- the reaction SiCl3I* → SiCl2I* + Cl* on Si-terminated C49-TiSi2(021) (axes a < c < b): rev-vdW-DF2 (remark: not checked against measurements; the surface itself rearranges; a bond is so stretched that an adsorbate may be little more than its pieces) reaction energy for separately adsorbed reactants and products -1.36 eV
- gamma-titanium monoaluminide [P4/mmm]: r2SCAN + Boltzmann transport (remark: this method missed its lab check) phonon-limited electron mean free path at 295 K along the a axis, calculated as ρλ divided by the phonon-limited resistivity 6.07 nm, electron mean free path λ along c at 295 K, from the ρλ product and the phonon-limited resistivity 4.16 nm, electron mean free path along [100], weighted by contribution to the current, at 295 K 6.48 nm, electron mean free path along [001], weighted by contribution to the current, at 295 K 5.87 nm